* low-density non-crystalline InGaZnO4 (mass density 5.53 g/cm³), O atom (bonded to 1 In and 3 Zn; 2.42 Å from the defect) at interstitial H (charge -1; as H on metal; nearest metals In at 1.9 Å, In at 2.0 Å, Zn at 2.2 Å, Ga at 3.2 Å and Zn at 3.3 Å): HSE06 on r2SCAN geometries (remark: such values missed their lab check; a learned potential made the glass; usually not the lowest form at this charge) C_Q (e²qQ/h) of ¹⁷O 3.37 MHz